Calculated properties

transition state of the gas-phase reaction Ru(cyclo[CHCHCHCHN])(EtCp) + Si(OH)(OSiH3)3 → Ru(EtCp)(OH) + Si(OSiH3)3(cyclo[NCHCHCHCH]), singlet path; second reactant: a molecular model of a lone silanol; surface modeled: silica by ωB97X-D3(BJ) -> Ru-N distance (breaking bond) 2.68 Å, Ru-N Mayer bond order (breaking bond) 0.07, Si-O distance (breaking bond) 1.70 Å, Si-O Mayer bond order (breaking bond) 1.02, Ru-O distance (forming bond) 2.42 Å, Ru-O Mayer bond order (forming bond) 0.13
gaseous Ru(Me-amd)⁺, triplet, cation of: (N,N'-dimethylacetamidinato)ruthenium by ωB97X-D3(BJ) -> Ru-N distance (center to ligand) 1.952 Å, N-Ru-N angle 66 degrees
transition state of the gas-phase reaction Ru(cyclo[CHCHCHCHN])(EtCp) + C6H5OH → Ru(OC6H5)(EtCp) + cyclo[CHCHCHCHNH], singlet path; second reactant: a molecular model of a phenolic hydroxyl; surface modeled: an oxidised carbon mask, or a resist by ωB97X-D3(BJ) -> Ru-N distance (breaking bond) 2.86 Å, Ru-N Mayer bond order (breaking bond) 0.04, H-O distance (breaking bond) 1.28 Å, H-O Mayer bond order (breaking bond) 0.38, Ru-O distance (forming bond) 2.22 Å, Ru-O Mayer bond order (forming bond) 0.32
transition state of the gas-phase reaction Ru(cyclo[CHCHCHCHN])(EtCp) + Si(OH)(NH2)3 → Ru(OSi(NH2)3)(EtCp) + cyclo[CHCHCHCHNH], singlet path; second reactant: a molecular model of a silanol on nitride; surface modeled: silicon nitride by ωB97X-D3(BJ) (remark: another of the model's groups binds in the highest saddle, which may lie too low) -> Ru-N distance (breaking bond) 2.24 Å, Ru-N Mayer bond order (breaking bond) 0.32, H-O distance (breaking bond) 1.20 Å, H-O Mayer bond order (breaking bond) 0.52, Ru-O distance (forming bond) 2.27 Å, Ru-O Mayer bond order (forming bond) 0.33